Computed values

Q: What does HSE06 give for an O vacancy near the interface of HfO2/SiO2 on Si0.75Ge0.25(001) strained to Si (1.3 Å into the amorphous SiO2 from interface 1, the upper (001) face of Si0.75Ge0.25 against SiO2, at a site bonded to 2 Si) (remark: one site in one model; shallow levels aren't counted)?
A: The defect charge q stable over the whole Si0.75Ge0.25 bandgap is 0.00 e.

Q: What does HSE06 give for interstitial O near the interface of SiO2 on Si0.75Ge0.25(001) strained to Si (0.9 Å into the Si0.75Ge0.25 from interface 2, bonded to 2 Si at charge 0) (remark: one site in one model; shallow levels aren't counted; the defect moves or rebonds away from this site)?
A: The defect charge q stable over the whole Si0.75Ge0.25 bandgap is 0.00 e.

Task: estimate the HSE06 result for B on Si's site near the interface of pseudomorphic Si0.75Ge0.25 on Si(001) (d_int = 0.7 Å (in Si0.75Ge0.25, from interface #1)) (remark: one site in one model; shallow levels aren't counted).
Answer: defect charge q stable over the whole Si0.75Ge0.25 bandgap -1 e